DFT results

Ca2CdP2 [Cmc2_1], positive charge carriers (holes) by r²SCAN + SOC → Seebeck coefficient (1e+18 cm⁻³ doping, 600 K) 555 uV/K, Seebeck coefficient (1e+19 cm⁻³ doping, 600 K) 360 uV/K, Seebeck coefficient (1e+20 cm⁻³ doping, 600 K) 192 uV/K, Seebeck coefficient (1e+21 cm⁻³ doping, 600 K) 97 uV/K
AgMgGaF6 [P-31c], electrons by HSE06 + SOC → Seebeck coefficient (1e+18 cm⁻³ doping, 600 K) -501 uV/K, Seebeck coefficient (1e+19 cm⁻³ doping, 600 K) -305 uV/K, Seebeck coefficient (1e+20 cm⁻³ doping, 600 K) -132 uV/K
NiP2Se6 [C2], negative charge carriers (e⁻) by r²SCAN + SOC (remark: The undoped crystal's own electrons and holes change the coefficient by 10 μV/K or more up to 10¹⁹ per cm³ at 300 K, up to 10²⁰ at 600 K and up to 10²¹ at 900 K, and the second set's often at heavier doping and lower temperature too. Those values hang on the gap, and on giving electrons and holes the same relaxation time. r2SCAN usually makes a gap too narrow. HSE06 gives these bands a gap of 0.56 eV) → Seebeck coefficient (1e+18 cm⁻³ doping, 600 K) -4 uV/K, Seebeck coefficient (1e+19 cm⁻³ doping, 600 K) -54 uV/K, Seebeck coefficient (1e+20 cm⁻³ doping, 600 K) -257 uV/K, Seebeck coefficient (1e+21 cm⁻³ doping, 600 K) -133 uV/K
ZrMo2O8 (zirconium molybdate) [Pmn2_1], negative charge carriers (e⁻) by HSE06 + SOC → Seebeck coefficient (1e+18 cm⁻³ doping, 600 K) -576 uV/K, Seebeck coefficient (1e+19 cm⁻³ doping, 600 K) -379 uV/K, Seebeck coefficient (1e+20 cm⁻³ doping, 600 K) -192 uV/K, Seebeck coefficient (1e+21 cm⁻³ doping, 600 K) -66 uV/K
KYTe2 [R-3m], positive charge carriers (holes) by r²SCAN + SOC → Seebeck coefficient (1e+18 cm⁻³ doping, 600 K) 504 uV/K, Seebeck coefficient (1e+19 cm⁻³ doping, 600 K) 309 uV/K, Seebeck coefficient (1e+20 cm⁻³ doping, 600 K) 140 uV/K, Seebeck coefficient (1e+21 cm⁻³ doping, 600 K) 49 uV/K
La2SiO4(CN2) [P-1], positive charge carriers (holes) by HSE06 + SOC → Seebeck coefficient (1e+18 cm⁻³ doping, 600 K) 698 uV/K, Seebeck coefficient (1e+19 cm⁻³ doping, 600 K) 499 uV/K, Seebeck coefficient (1e+20 cm⁻³ doping, 600 K) 302 uV/K, Seebeck coefficient (1e+21 cm⁻³ doping, 600 K) 115 uV/K
ZnBe2Se3 [Cc], electrons by HSE06 + SOC → Seebeck coefficient (1e+18 cm⁻³ doping, 600 K) -536 uV/K, Seebeck coefficient (1e+19 cm⁻³ doping, 600 K) -343 uV/K, Seebeck coefficient (1e+20 cm⁻³ doping, 600 K) -174 uV/K, Seebeck coefficient (1e+21 cm⁻³ doping, 600 K) -54 uV/K
BiAlTeO6 [P-31c], positive charge carriers (holes) by r²SCAN + SOC → Seebeck coefficient (1e+18 cm⁻³ doping, 600 K) 606 uV/K, Seebeck coefficient (1e+19 cm⁻³ doping, 600 K) 409 uV/K, Seebeck coefficient (1e+20 cm⁻³ doping, 600 K) 224 uV/K, Seebeck coefficient (1e+21 cm⁻³ doping, 600 K) 107 uV/K
KSbP2S6 [P21], holes by HSE06 + SOC → Seebeck coefficient (1e+18 cm⁻³ doping, 600 K) 721 uV/K, Seebeck coefficient (1e+19 cm⁻³ doping, 600 K) 523 uV/K, Seebeck coefficient (1e+20 cm⁻³ doping, 600 K) 329 uV/K, Seebeck coefficient (1e+21 cm⁻³ doping, 600 K) 158 uV/K
Ti2TeSe6 [C2/m], negative charge carriers (e⁻) by HSE06 + SOC → Seebeck coefficient (1e+18 cm⁻³ doping, 600 K) -47 uV/K, Seebeck coefficient (1e+19 cm⁻³ doping, 600 K) -405 uV/K, Seebeck coefficient (1e+20 cm⁻³ doping, 600 K) -291 uV/K, Seebeck coefficient (1e+21 cm⁻³ doping, 600 K) -140 uV/K
SrYCuTe2Se [Cmcm], negative charge carriers (e⁻) by r²SCAN + SOC (remark: The undoped crystal's own electrons and holes change the coefficient by 10 μV/K or more up to 10¹⁸ per cm³ at 900 K, and the second set's often at heavier doping and lower temperature too. Those values hang on the gap, and on giving electrons and holes the same relaxation time. r2SCAN usually makes a gap too narrow. HSE06 gives these bands a gap of 1.10 eV) → Seebeck coefficient (1e+18 cm⁻³ doping, 600 K) -507 uV/K, Seebeck coefficient (1e+19 cm⁻³ doping, 600 K) -312 uV/K, Seebeck coefficient (1e+20 cm⁻³ doping, 600 K) -136 uV/K
SrMgBiF [P4/nmm], negative charge carriers (e⁻) by r²SCAN + SOC (remark: The undoped crystal's own electrons and holes change the coefficient by 10 μV/K or more up to 10¹⁸ per cm³ at 900 K, and the second set's often at heavier doping and lower temperature too. Those values hang on the gap, and on giving electrons and holes the same relaxation time. r2SCAN usually makes a gap too narrow. HSE06 gives these bands a gap of 0.78 eV) → Seebeck coefficient (1e+18 cm⁻³ doping, 600 K) -485 uV/K, Seebeck coefficient (1e+19 cm⁻³ doping, 600 K) -296 uV/K, Seebeck coefficient (1e+20 cm⁻³ doping, 600 K) -158 uV/K, Seebeck coefficient (1e+21 cm⁻³ doping, 600 K) -65 uV/K